- a free-standing (101) film of 6 cation layers cut from anatase (I41/amd) TiO2, 2×1 cell, bare, doped with 1 Be for Ti and 1 O vacancy per 39 Å² cell, dopants in the middle layers: r2SCAN+rVV10 (remark: not checked against measurements; the k-mesh can miss a band edge) ionisation energy (face with the higher vacuum level) 7.81 eV, ionisation energy (face with the lower vacuum level) 7.63 eV, electron affinity (face with the higher vacuum level) 5.08 eV, electron affinity (face with the lower vacuum level) 4.90 eV, computed band gap (counting any surface states) 2.73 eV